Ru3TaC (Pm-3m), (3 1 0) face by r2SCAN+rVV10 => electron work function 4.61 eV
Al3Be (Pm-3m), (2 1 1) face by GGA-PBEsol => electron work function 4.20 eV
NiSrH3 (Pm-3m), (1 1 1) face, spin polarisation off by r²SCAN => electron work function 2.15 eV
NaIn2N2 (R-3m), (0001) surface by r2SCAN+rVV10 => electron work function 3.03 eV
W3Al (Fm-3m), (110) surface by r²SCAN => electron work function 4.80 eV
Ni2Ge (Pnma), (2 1 0) face, spin polarisation off by r²SCAN => electron work function 4.87 eV
marcasite-type OsSb2, (1 0 1) face by r²SCAN => electron work function 4.78 eV
HgPtMg2 (Fm-3m), (1 1 1) face by r²SCAN => electron work function 4.18 eV
Ga2BePt2 (P-3m1), (0001) face by GGA-PBEsol => electron work function 4.54 eV
AlPtNb4Ta2 (Pmmm), (1 0 2) face by r²SCAN => electron work function 4.22 eV
MnFeCo2 (Fm-3m), (210) surface by r²SCAN => electron work function 4.13 eV
AuLa5Te4 (I4/mmm), (0 0 1) face by r²SCAN => electron work function 2.67 eV